An Al atom (bonded to 2 C and Cl, and to F of the surface) of intact adsorbed AlMe2Cl on fluorine-passivated Si(100)-2×1 surface with a single F on every dimer atom (coverage 0.85 per nm²) was studied in r²SCAN on r²SCAN+rVV10 geometries (remark: at best metastable, as a reacted form is lower), where its Bader atomic charge q(Al) in the electronic ground state equals 2.32 e, its Q_Bader of Al (final state, incl. core-hole charge) equals 2.42 e and its Bader electrons gained by the adsorbate upon core-hole creation (overestimates the charge transfer) equals 0.15. Within r²SCAN on r²SCAN+rVV10 geometries, a surface Al atom (bonded to 3 N, and to N of the adsorbate; 1.9 Å below the adsorbate-free surface's top heavy atom) beside intact adsorbed aniline on AlN(0001) surface with three F atoms per four surface Al atoms (coverage 1.00 per nm²) (remark: the slab has an unscreened polarization field; a bond of the surface opens) is found to have a Bader atomic charge q(Al) in the electronic ground state of 2.40 e and a Q_Bader of Al (final state, incl. core-hole charge) of 2.70 e. Within r²SCAN on r²SCAN+rVV10 geometries, an Al atom (bonded to 3 C, and to 3 W of the surface) of intact adsorbed AlEt3 on pristine tungsten (110) substrate (coverage 0.88 per nm²) (remark: at best metastable, as a reacted form is lower) is found to have a Bader atomic charge q(Al) in the electronic ground state of 2.14 e, a Q_Bader of Al (final state, incl. core-hole charge) of 1.36 e and a Bader electrons gained by the adsorbate upon core-hole creation (overestimates the charge transfer) of 1.41. Within r²SCAN on r²SCAN+rVV10 geometries, a surface Al atom (bonded to 5 O; 1.5 Å below the adsorbate-free surface's top heavy atom; one of 2 alike) beside reacted WCl6 (split into Cl5OW (with O from the slab, on Al) and Cl (on Al)) on pristine (0001) facet of α-phase Al2O3 (coverage 0.73 per nm²) (remark: other products may be lower) is found to have a Bader atomic charge q(Al) in the electronic ground state of 2.50 e, a Q_Bader of Al (final state, incl. core-hole charge) of 2.95 e and a difference between the highest and lowest initial-state Al 2p3/2 shifts of like atoms of 0.17 eV. Within r²SCAN, an Al atom dissolved interstitially in amorphous Si2N2O (charge +1, mean over cells) (remark: a learned potential made the glass) is found to have an Al Bader charge, transition-state configuration of migration of 1.82 e, a total magnetic moment at the transition state of migration of 0.0 μB, a nearest-neighbor distance of Al at the transition state of migration of 1.89 angstrom and a strain energy of the glass at the transition state of migration of 3.83 eV. Within r²SCAN, interstitial H next to interstitial H in zinc-blende AlAs (space group F-43m) (charge 0) is found to have an Al Bader charge averaged over 4 atoms located 2.5 Å from the center of the defect of 1.99 e, an As Bader charge averaged over 2 atoms located 2.8 Å from the center of the defect of -1.96 e, an As Bader charge averaged over 4 atoms located 2.9 Å from the center of the defect of -1.97 e and an Al Bader charge averaged over 4 atoms located 4.7 Å from the center of the defect of 1.99 e. An Al atom (bonded to C and 2 Cl, and to O of the surface) of intact adsorbed AlMeCl2 on (0001) face of ruthenium with 25% of its hcp hollows filled by oxygen in a 2×2 superstructure (coverage 0.99 per nm²) was studied in r²SCAN on r²SCAN+rVV10 geometries, where its Bader atomic charge q(Al) in the electronic ground state equals 2.35 e, its Q_Bader of Al (final state, incl. core-hole charge) equals 2.45 e and its Bader electrons gained by the adsorbate upon core-hole creation (overestimates the charge transfer) equals 0.50. An Al atom (in AlClHO; bonded to O and Cl, and to 2 O of the surface) of the adsorbed product of the step O-AlMeCl* + H2O → O-AlCl(OH)* + CH4 (earlier: AlMe2Cl monomer binds at O-H and loses Me as CH4) on hydroxylated h-La2O3(0001) with 10.0 OH nm⁻² (coverage 0.83 per nm²) was studied in r²SCAN on r²SCAN+rVV10 geometries (remark: one of several forms of this termination; the surface is metastable, as it has a lower form; the product may have lower forms; a little less sure, as it converged slowly), where its Q_Bader of Al (final state, incl. core-hole charge) equals 2.84 e and its Bader electrons gained by the adsorbate upon core-hole creation (overestimates the charge transfer) equals 0.32. A surface Al atom (bonded to 6 Al, and to C of the adsorbate; 0.6 Å above the adsorbate-free surface's top heavy atom; one of 2 alike) beside the adsorbed product of the step AlMe2* → AlMe* + Me* (earlier: AlMe3 monomer dissociates at its bond to Me) on pristine aluminum (111) substrate (coverage 0.91 per nm²) was studied in r²SCAN on r²SCAN+rVV10 geometries (remark: the product may have lower forms), where its Bader atomic charge q(Al) in the electronic ground state equals 1.02 e and its Q_Bader of Al (final state, incl. core-hole charge) equals -0.19 e. Within r²SCAN, an added Al atom (bonded to 3 O at 1.82 to 1.88 Å and 2 W at 2.69 to 2.92 Å; 0.6 Å outside the electrode's outer plane that the polarization points towards) at Al on W's site (0.6 Å outside the electrode's outer plane that the polarization points towards) in a stack of orthorhombic Hf0.5Zr0.5O2 film between (001)-oriented tungsten electrodes, with 6.0 extra oxygen atoms per square nanometer (remark: one small model of the interface; the stack has a lower, rebuilt form) is found to have a net atomic charge of Al from Bader analysis of the ground state of 2.19 e.